Simulation summary

According to HSE06 hybrid DFT, Ga on Si's site next to Zr on Si's site in alpha-quartz SiO2 [P3221] (net spin 2 μB at charge +1 and 1 μB at charge 0, in a metastable form at charge 0) (remark: it has rearranged away from the named sites; the same atoms are lower as another defect) has a charge-state transition level (+/0) referenced to the VBM of 0.46 eV and a charge-state transition level (+/0) under the CBM of 7.36 eV.
According to HSE06 hybrid DFT, interstitial B in Al2SbAs [P-4m2] (an ordered alloy) (remark: a lower state may be missing; spin-orbit coupling matters here, and is left out; this method missed its lab check) has a charge-state transition level (+/0) referenced to the VBM of 0.59 eV, a charge-state transition level (+/0) under the CBM of 0.76 eV, a charge-state transition level (0/−) referenced to the VBM of 1.09 eV and a charge-state transition level (0/−) under the CBM of 0.25 eV.
At the HSE06 hybrid DFT level, substitutional Fe on the Al site in rhombohedral perovskite AlLaO3 (remark: may be too deep; less sure for a partly filled d or f shell; r2SCAN misplaces the host's 4f levels; a charge may not be stable; the host's gap may be too narrow; this method missed its lab check) shows a charge-state transition level (2+/+) referenced to the VBM of 0.89 eV, a charge-state transition level (2+/+) under the CBM of 4.59 eV, a charge-state transition level (+/0) referenced to the VBM of 0.98 eV and a charge-state transition level (+/0) under the CBM of 4.50 eV.
According to PBEsol on r²SCAN geometries, an additional Ir atom in BPSG containing three B and two P atoms for every 14 Si atoms (mean over cells' lowest sites) (remark: not checked against measurements; the glass is a bond-switching model; inside a band) has a charge-state transition level (3+/2+) referenced to the VBM of -0.14 eV.
At the r²SCAN+rVV10 + spin-orbit coupling level, an adatom of Ni on the Se face of free-standing Janus 2H-WSSe monolayer (remark: such values missed their lab check) shows a charge-state transition level (+/0) referenced to the VBM of -0.35 eV, a charge-state transition level (+/0) under the CBM of 1.93 eV, a vacuum-aligned ε(+1/0) of -5.78 eV, a charge-state transition level (0/−) referenced to the VBM of 1.94 eV, a charge-state transition level (0/−) under the CBM of -0.36 eV and a vacuum-aligned ε(0/-1) of -3.48 eV.
According to HSE06 hybrid DFT, the complex formed by substitutional P on the Si site and substitutional Ge on the Si site in β-N4Si3 (net spin 0 μB at charge +1 and 1 μB at charge 0) (remark: one charge is never the lowest (negative U)) has a charge-state transition level (+/0) referenced to the VBM of 4.59 eV and a charge-state transition level (+/0) under the CBM of 1.18 eV.
At the r²SCAN+rVV10 with HSE06 band edges level, interstitial Fe in α-Bi2Se3 (remark: a lower state may be missing; spin-orbit coupling matters here, and is left out; less sure for a partly filled d or f shell; this method missed its lab check) shows a charge-state transition level (3+/2+) referenced to the VBM of 0.42 eV and a charge-state transition level (3+/2+) under the CBM of 0.39 eV.
According to r²SCAN with HSE06 band edges, interstitial Si in ordered Mg0.5Zn0.5O [Pmc21] (an ordered alloy) (remark: a lower state may be missing; an unsure finite-size correction; the host's gap may be too narrow) has a charge-state transition level (4+/2+) referenced to the VBM of 2.67 eV and a charge-state transition level (4+/2+) under the CBM of 1.19 eV.
At the HSE06 hybrid DFT level, interstitial H in Ga3AlP4 [P-43m] (an ordered alloy) (remark: a lower state may be missing) shows a charge-state transition level (+/−) referenced to the VBM of 1.29 eV and a charge-state transition level (+/−) under the CBM of 1.00 eV.
According to DD-RSH-CAM, substitutional C on the O site in α-Al2O3 [R-3c] (remark: an unsure finite-size correction; the carriers may be the host's own; a charge may not be stable; the host's gap may be too wide) has a charge-state transition level (6+/5+) referenced to the VBM of 1.61 eV and a charge-state transition level (6+/5+) under the CBM of 8.38 eV.
At the DD-RSH-CAM level, interstitial Pd in ordered Mg0.125Zn0.875Se [F-43m] (an ordered alloy) (remark: a lower state may be missing; less sure for a partly filled d or f shell; a charge may not be stable; this method missed its lab check) shows a charge-state transition level (2+/+) referenced to the VBM of 0.21 eV and a charge-state transition level (2+/+) under the CBM of 2.99 eV.
According to DD-r²SCAN, the complex formed by substitutional Mn on the Ga site and substitutional Ca on the Ga site in wurtzite GaN (in its lowest form at each charge) (remark: not checked against measurements) has a charge-state transition level (+/0) referenced to the VBM of 1.04 eV, a pressure dependence of the (+1/0) level above EV, d(ET − EV)/dP of 4 meV/GPa and a pressure derivative of the (+1/0) level depth below the conduction-band minimum of 33 meV/GPa.